Computed values

* SiTe in P$\bar{3}$m1, trigonal, free-standing 2D crystal, 2-layer-thick film: r2SCAN+rVV10 calculated band gap 0.0 eV [experimental value: bulk SiTe (amorphous): optical gap = 1.24 eV (mobility edge to mobility edge transition, pump-probe reflectivity)]
* CdCu$_{2}$SiTe$_{3}$S in Pc, monoclinic: HSE12s calculated band gap 1.4 eV